{"formula": "MgO(100)-supported Rh_5 cluster (bare support)", "case": "lowest form found, unreacted with the surface", "xc": "r2SCAN+rVV10", "remark": "this method missed its lab check", "Eb = [n E_adatom/slab − E_cluster/slab − (n − 1) E_slab]/n [eV]": 1.94, "dissociation energy for loss of one atom as an isolated adatom [eV]": 3.24, "formation energy per atom relative to the bulk metal [eV]": 2.33, "binding energy per atom relative to free atoms (positive = bound) [eV]": 3.45, "splitting energy into 3-atom + 2-atom adsorbed clusters [eV]": 3.98}
{"formula": "free-standing ZrO₂ slab (parent phase: non-polar orthorhombic Pbcn, orientation: (111), cation layers: 8)", "case": "indexed on a 5.0 × 5.6 × 5.2 Å cell, bare", "xc": "r2SCAN+rVV10", "remark": "not checked against measurements; the Pbcn crystal isn't quite a minimum; it may have no barrier to the lower form; only metastable; the k-mesh can miss a band edge", "IP (average of both sides) [eV]": 7.04, "electron affinity χ (two-surface average) [eV]": 2.58, "theoretical bandgap energy (counting any surface states) [eV]": 4.5}